Computed values

1. Cd$_{3}$MgZn$_{2}$O$_{6}$ in P31m, #157: DFT (LDA) (remark: doubtful: it includes the strain energy of another functional's geometry) formation energy -1.62 eV/atom
2. Er$_{4}$CoCd in F$\bar{4}$3m, #216: DFT-PBE formation energy -0.26 eV/atom
3. Zn$_{3}$SSe$_{2}$ in P$\bar{3}$m1, #164: DFT-PBEsol formation energy -0.44 eV/atom
4. Mn$_{3}$Cu$_{3}$HgAl$_{5}$ in P4mm, #99: MACE-MPA-0 (machine-learned potential) formation energy -0.16 eV/atom
5. ordered SnSe$_{0.75}$Te$_{0.25}$ in Pm, #6: PET-MAD-S 1.6 (machine-learned potential) (remark: doubtful: it includes the strain energy of another functional's geometry) formation energy -0.39 eV/atom
6. ordered MoS$_{0.25}$Se$_{0.25}$Te$_{1.5}$ in Pm, #6: WC (remark: doubtful: it includes the strain energy of another functional's geometry) formation energy -0.36 eV/atom
7. ordered Ge$_{2.5}$Si$_{0.5}$N$_{4}$ in I$\bar{4}$, #82: DFT-r2SCAN (remark: doubtful) formation energy -0.28 eV/atom
8. ordered Ga$_{0.6}$Al$_{0.4}$Sb$_{0.4}$As$_{0.6}$ in R3m, #160: DFT-r2SCAN (remark: doubtful: it includes the strain energy of another functional's geometry) formation energy -0.33 eV/atom
9. Pb$_{4}$C$_{3}$Ge in Amm2, #38: PET-MAD-S 1.6 (machine-learned potential) formation energy 1.25 eV/atom
10. WMo$_{5}$N$_{6}$ in C2/m, #12: DFT-r2SCAN (remark: doubtful: it includes the strain energy of another functional's geometry) formation energy -0.45 eV/atom
11. Ba2NdFe3O8 in P4/mmm: PBE+U formation energy -2.55 eV/atom
12. Cr3C in Pnma: PET-OMat-S (machine-learned potential) formation energy -0.13 eV/atom
13. NbW$_{3}$S$_{7}$Se in Cm, #8: PBE+D3(BJ) formation energy -0.95 eV/atom
14. PdCuSn$_{8}$ in C222, #21: MACE-MPA-0 (machine-learned potential) formation energy -0.11 eV/atom
15. BiSbTe$_{3}$ in C2, #5: DFT-r2SCAN (remark: doubtful: it includes the strain energy of another functional's geometry) formation energy -0.09 eV/atom
16. ordered Hf$_{0.5}$Zr$_{0.5}$N in P3m1, #156: PET-OMat-S (machine-learned potential) formation energy -1.82 eV/atom
17. Pd3Ru2PtSi3 in Amm2: WC (remark: doubtful: it includes the strain energy of another functional's geometry) formation energy -0.53 eV/atom
18. cubic BTO in Pm$\bar{3}$m, #221: DFT-PBE (remark: doubtful: it includes the strain energy of another functional's geometry) formation energy -3.08 eV/atom; vs expt.: BaTiO3 (P4mm): formation enthalpy = -1659.8 kJ/mol, or -3.4405 eV/atom (298 K)
19. ReMoS$_{4}$ in P$\bar{3}$m1, #164: MACE-MPA-0 (machine-learned potential) (remark: doubtful: it includes the strain energy of another functional's geometry) formation energy -0.57 eV/atom
20. LaGe2TaO8 in I-4m2: DFT-PBE formation energy -2.29 eV/atom
21. MgMnO3 in I4/mcm: DFT-PBEsol formation energy -2.04 eV/atom
22. Ru$_{2}$AsS in Pmm2, #25: DFT-r2SCAN formation energy -0.03 eV/atom
23. ordered GaP$_{0.6}$As$_{0.4}$ in Imm2, #44: DFT-PBE (remark: doubtful: it includes the strain energy of another functional's geometry) formation energy -0.36 eV/atom
24. Ga3P2Sb in Imm2: DFT-PBEsol (remark: doubtful: it includes the strain energy of another functional's geometry) formation energy -0.26 eV/atom
25. calcium titanate-type magnesium aluminate: DFT (LDA) (remark: doubtful: it includes the strain energy of another functional's geometry) formation energy -3.37 eV/atom; vs expt.: MgAl2O4 (spinel, Fd-3m): formation enthalpy = -2303.6 kJ/mol (298 K)
26. ordered Hf$_{0.5}$Ti$_{0.5}$Te$_{2}$ in Pc, #7: TPSS (remark: doubtful: it includes the strain energy of another functional's geometry) formation energy -0.59 eV/atom
27. ordered Hf$_{0.25}$Zr$_{0.5}$Ti$_{0.25}$O$_{2}$ in Amm2, #38: DFT-r2SCAN formation energy -3.57 eV/atom
28. MoNbCN in Pm, #6: DFT-r2SCAN formation energy -0.60 eV/atom
29. TiSi$_{3}$O$_{8}$ in Immm, #71: DFT-PBE (remark: doubtful: it includes the strain energy of another functional's geometry) formation energy -2.61 eV/atom
30. ordered Cd$_{0.5}$Zn$_{0.5}$Te in P3m1, #156: DFT-PBE formation energy -0.44 eV/atom
31. HfNbTiN3 in Imm2: PET-OMat-S (machine-learned potential) formation energy -1.52 eV/atom
32. ordered CdCuS$_{1.5}$Se$_{0.5}$ in Cm, #8: SevenNet-l3i5 (machine-learned potential) formation energy -0.32 eV/atom